First-principles data

At the r²SCAN level, an O atom (bonded to 1 In, 1 Ga and 1 Zn; to 2 In, 1 Ga and 1 Zn without the defect; 2.94 Å from the defect) at an O vacancy holding two H (charge +2; as one H on metal and a hydroxyl; the missing O was bonded to 1 In and 2 Ga; nearest metals Ga at 1.7 Å, In at 2.2 Å, Ga at 2.5 Å, Zn at 3.0 Å and Ga at 3.5 Å) in low-density amorphous InGaZnO<sub>4</sub> (5.53 g/cm³) (remark: not checked against measurements; a learned potential made the glass; without the cell's charged background, about 0.2 eV higher per unit of positive charge; with the core hole its sign may differ) shows an initial-state O 1s core-level binding energy shift relative to the O average in the defect-free film of 0.18 eV and a change in the atom's initial-state O 1s binding energy on introducing the defect of -0.15 eV.
According to r²SCAN, an O atom (bonded to 3 Zn; 3.06 Å from the defect) at an O vacancy holding one H (charge +1; as H on metal; the missing O was bonded to 1 Ga and 3 Zn; nearest metals Zn at 1.7 Å, Zn at 1.9 Å, Zn at 2.2 Å, Ga at 2.9 Å and Zn at 2.9 Å) in amorphous InGaZnO_x (In/Ga/Zn molar ratio 1/3/6) (remark: not checked against measurements; a learned potential made the glass; without the cell's charged background, about 0.2 eV higher per unit of positive charge; with the core hole its sign may differ) has an initial-state O 1s core-level binding energy shift relative to the O average in the defect-free film of -0.50 eV and a change in the atom's initial-state O 1s binding energy on introducing the defect of -0.01 eV.